DFT results

## B–N bond cleavage in B(NH2)2–NHB(NH2)2 (cluster model of BN) by aqueous HF with H3O⁺, reactants plus 3 explicit H2O, preformed etchant complex conc. 1 M, associative mechanism
r2SCAN-D4/SMD//B3LYP-D4 results
remark: this method missed its lab check; in ωB97M-V/SMD it lies below a neighboring minimum, so is no barrier from that side
Gibbs energy of the third transition state relative to the separated reactants (H transfer, 25 °C): -66.1 kJ/mol
Gibbs energy of the fourth transition state relative to the separated reactants (H transfer, 25 °C): -67.9 kJ/mol

## the aqueous cleavage of the V-O bond of VO(OH)2-OVO(OH)2 (a cluster model of V2O5) by HF2⁻, 3 further explicit waters, etchant at 1 mol/L, a path on which the metal first binds the new group
PBE0-D3(BJ)/SMD//B3LYP-D4 results
remark: this method missed its lab check; in ωB97M-V/SMD it lies below a neighboring minimum, so is no barrier from that side; includes the metal's uptake of water; the metal may hold too few waters; forms with a further bridge, which can be much lower, were left out
Gibbs energy of the third transition state relative to the separated reactants (H transfer, 25 °C): 3.1 kJ/mol

## Si-N bond breaking by H2O (H3PO4-assisted, aqueous, Si3N4 cluster model Si(NH2)(OH)2-NH2), 1 M etchant, 3 more waters treated explicitly, associative channel
ωB97M-V/C-PCM//B3LYP-D4 results
remark: this method missed its lab check
Gibbs energy of the third transition state relative to the separated reactants (Si-N breaks, 25 °C): -36.0 kJ/mol

## SiF3-NHSiH3 + H2O reaction in aqueous solution (Si–N cleavage, silicon nitride cluster model), associative pathway in pure water, 6 extra explicit H2O
PBE0-D3(BJ)/SMD//B3LYP-D4 results
remark: this method missed its lab check; no saddle was found, so a constrained structure stands in for it
Gibbs energy of the third transition state relative to the separated reactants (Si-N breaks, 25 °C): -7.0 kJ/mol

## aqueous reaction of water with the SiGe model cluster Si(GeH3)(OH)2-GeH3 that breaks the Si–Ge bond, associative pathway in pure water, 4 extra explicit H2O
PBE0-D3(BJ)/SMD//B3LYP-D4 results
remark: this method missed its lab check; in ωB97M-V/SMD it lies below a neighboring minimum, so is no barrier from that side
Gibbs energy of the third transition state relative to the separated reactants (H transfer, 25 °C): 42.2 kJ/mol

## Ge–O bond cleavage in Ge(OGeH3)2(OH)-OGeH3 (a cluster model of GeO2) by HF in aqueous solution, 1 M etchant, 3 more waters treated explicitly, associative channel
LC-ωPBE-D3(BJ)/SMD//B3LYP-D4 results
remark: this method missed its lab check
Gibbs energy of the third transition state relative to the separated reactants (Ge-O breaks, 25 °C): 34.0 kJ/mol
Gibbs energy of the product complex relative to the separated reactants (25 °C): 25.6 kJ/mol

## attack by H2O2, with retention of its O–O bond, that ruptures the Zr–O bond of a Zr(OH)2F-OZr(OH)3 cluster representing ZrO2 in aqueous medium, 1 M etchant, 3 more waters treated explicitly, bond from the metal to the incoming group forms first
ωB97M-V/SMD//B3LYP-D4 results
remark: this method missed its lab check; in ωB97M-V/SMD it lies below a neighboring minimum, so is no barrier from that side; includes the metal's uptake of water; the metal may hold too few waters; forms with a further bridge, which can be much lower, were left out
Gibbs energy of the third transition state relative to the separated reactants (H transfer, 25 °C): -98.7 kJ/mol

## splitting of the silicon model compound Si(SiH3)(OH)2-SiH3 at the Si-Si bond by the F⁻ anion in water, 1 M etchant, 4 more waters treated explicitly, associative channel
ωB97M-V/SMD//B3LYP-D4 results
remark: this method missed its lab check; in ωB97M-V/SMD it lies below a neighboring minimum, so is no barrier from that side
Gibbs energy of the third transition state relative to the separated reactants (H transfer, 25 °C): 18.4 kJ/mol

## OH⁻-mediated Ge–O cleavage of Ge(OH)2F-OSiH3, a cluster model of oxidized SiGe, in aqueous solution, 1 M etchant, 3 more waters treated explicitly, associative channel
PBE0-D3(BJ)/SMD//B3LYP-D4 results
remark: this method missed its lab check; in ωB97M-V/SMD it lies below a neighboring minimum, so is no barrier from that side
Gibbs energy of the third transition state relative to the separated reactants (2 H transfers, 25 °C): -1.7 kJ/mol

## rupture of the Si–O bond of Si(NH2)(OH)2-OSiH3 (a model cluster for silicon oxynitride) by a water molecule with the aid of H3PO4 in aqueous solution, 1 M etchant, 3 more waters treated explicitly, associative channel
PBE0-D3(BJ)/SMD//B3LYP-D4 results
remark: this method missed its lab check; no saddle was found, so a constrained structure stands in for it
Gibbs energy of the third transition state relative to the separated reactants (Si-O breaks and H transfer, 25 °C): 30.8 kJ/mol

## Si-O hydrolysis of SiF3-OTi(OH)3(aq) by H2O (Ti silicate cluster), associative pathway in pure water, 3 extra explicit H2O
r2SCAN-D4/SMD//B3LYP-D4 results
remark: this method missed its lab check; the vibrations don't confirm a saddle; includes the metal's uptake of water; the metal may hold too few waters; forms with a further bridge, which can be much lower, were left out
Gibbs energy of the third transition state relative to the separated reactants (Si-O breaks, 25 °C): 30.2 kJ/mol

## the aqueous cleavage of the Ta-N bond of TaO(OH)2-NHTaO(OH)2 (a cluster model of the oxidised surface of a nitride of Ta) by HO2⁻ (keeping its O-O bond), 3 further explicit waters, etchant at 1 mol/L, a path on which the metal first binds the new group
LC-ωPBE-D3(BJ)/SMD//B3LYP-D4 results
remark: this method missed its lab check; in ωB97M-V/SMD it lies below a neighboring minimum, so is no barrier from that side; includes the metal's uptake of water; the metal may hold too few waters; forms with a further bridge, which can be much lower, were left out
Gibbs energy of the third transition state relative to the separated reactants (H transfer, 25 °C): -200.0 kJ/mol